We ran rev-vdW-DF2 on the reaction Ti(N(CH3)2)2Cl2* → Ti(N(CH3)2)2Cl* + Cl* on Al-terminated γ-TiAl(110) precovered with 3.7 N(CH3)2 per nm² (in-plane cell area 1.37 nm²) (remark: this method missed its lab check on clean surfaces' barriers; the program warned about an electronic state; the layer rearranges into a higher form than its reference, and a lower one may exist) and found that its activation barrier from the adsorbed reactant is 1.37 eV and its energy of the transition state relative to the gas-phase reactant is 0.78 eV.